Calculated properties

cubic indium phosphide (110) on cubic germanium(110), lattice match 3 by r2SCAN+rVV10 (remark: this method missed its lab check) => valence-band edge of InP above that of Ge -0.86 eV, conduction-band edge of InP above that of Ge -0.17 eV [expt.: the interface of Ge with InP: valence band offset 0.64 eV (Ge's edge is the higher, photoemission), conduction band offset 0.04 eV (Ge's edge is the higher, (110) face, amorphous Ge on InP(110), photoemission)]